Computed values

With ωB97X-D3(BJ), we obtain for gaseous BiBr2⁻ (triplet, anion of: bismuth dibromide) a zero point energy (ZPE) of 0.022 eV.
Calculations on the decomposition of adsorbed SiH3OCH(CH2N(CH3)2)(CH3) to adsorbed 1-dimethylamino-2-propoxide and adsorbed SiH3 on Cu(111) (dmap: 1-dimethylamino-2-propoxide) with rev-vdW-DF2 (remark: not checked against measurements) yield a reaction energy at infinite separation of the adsorbed species of -0.12 eV.
Calculations on D022 titanium trialuminide with RPBE + Boltzmann transport with electron-phonon scattering (remark: the same calculation in r2SCAN missed its lab check) yield an electrical resistivity due to phonon scattering at 295 K, current along a of 10.5 uOhm cm, a ρph along the c axis at 295 K of 11.3 uOhm cm, a 295 K lattice-scattering resistivity ρph (harmonic mean over the three principal axes) of 10.8 uOhm cm and an electron mean free path λ at 295 K, from the ρλ product and the phonon-limited resistivity of 13.6 nm.
With transition-state theory on ωB97M-V//r2SCAN+rVV10, we obtain for dicarbonyl(cyclopentadienyl)(ethyl)ruthenium adsorbed on a full inhibitor layer of bis(dimethylamino)dimethylsilane (bound by SiMe2(NMe2)2 + H* → SiC4H12N* + C2H7N; 0.7 per nm²) on methylated amorphous SiO2 with 2.8 Si-CH3/nm² and 1.4 OH/nm² (model of SiOCH) (1.45 nm² cell, gas at 10 Pa) (remark: not checked against measurements; one patch of a glass that a learned potential made; the slab may have a lower form; with estimated vibrations) a log10 of the equilibrium site occupancy (fraction of sites) by the intact molecule at 250 °C, neglecting reactions of -7.7.